{"compound": "thermal atomic layer deposition of iridium on the Ir(111) surface from Ir(Me-amd)(CO)2 and N2H4", "system": "doses: 10 Pa for 2 s then 100 Pa for 10 s, with 5 s purges, Me-amd: N,N'-dimethylacetamidinate", "method": "a mean-field microkinetic model on r2SCAN+rVV10//rev-vdW-DF2 (worse than guessing on published processes)", "remark": "this model missed its lab check; the model has no sink for the precursor's carbon, so any that stays limits growth; unlimited, CVD-like growth from an endless supply of gas, with solid C favoured", "net Ir GPC at 200 °C [atoms/nm²]": 0.23, "net Ir GPC at 400 °C [atoms/nm²]": 36}